the gas-phase dissociative electron attachment e⁻ + SnCp(OH) → SnCp + OH⁻ | ωB97M-V//ωB97X-D3(BJ) (remark: not checked against measurements) | thermochemical threshold energy at 0 K: 2.32 eV
gas-phase negative-ion formation process NbH + e⁻ → H + Nb⁻ | r2SCAN-D4//ωB97X-D3(BJ) (remark: not checked against measurements; an atom's spin-orbit lowering may be too small) | thermochemical threshold energy at 0 K: 2.13 eV
dissociative ionization channel e⁻ + Ta(SH)3 → Ta(SH)2⁺ + SH + 2e⁻ (gas phase, rearranged cation) | r2SCAN-D4//ωB97X-D3(BJ) (remark: not checked against measurements; a ground state's spin is unsure; the neutral has a lower form) | thermochemical threshold energy at 0 K: 9.98 eV
the gas-phase dissociative ionization e⁻ + YEtCl2 → YEtCl + Cl⁺ + 2 e⁻ | PBE0-D3(BJ)//ωB97X-D3(BJ) (remark: not checked against measurements) | thermochemical threshold energy at 0 K: 18.42 eV